Simulation summary

* KNaZn2P2 (P-3m1): r2SCAN electron density-of-states effective mass 0.46 m_0, N_C (300 K) 7.7e+18 cm⁻³, energy difference between the first and second conduction bands 0.64 eV, valence-band hole effective mass 0.45 m_0, hole density-of-states effective mass 1.2 m_0, effective density of states in the valence band at 300 K 3.4e+19 cm⁻³
* Cu4 In2 Mn1 Ti1 (P4/mmm): r2SCAN Ti 3d partial density of states at the Fermi level per eV per Ti atom 1.57, Mn 3d partial density of states at the Fermi level per eV per Mn atom 0.34, Cu 3d partial density of states at the Fermi level per eV per Cu atom 0.084, In 5s partial density of states at the Fermi level per eV per In atom 0.018, In 5p partial density of states at the Fermi level per eV per In atom 0.21
* Hf1 Mn1 Pt2 (P4/mmm): r2SCAN formation energy per atom -0.9 eV per atom
* Ga2 Mg1 Rh1 Sc4 (R3̄m): r2SCAN ε_2^inter(0.5 eV) 41, ε_2^inter(0.75 eV) 36, ε_2^inter(1 eV) 25, ε_2^inter(1.25 eV) 21, ε_2^inter(1.5 eV) 20, ε_2^inter(2 eV) 21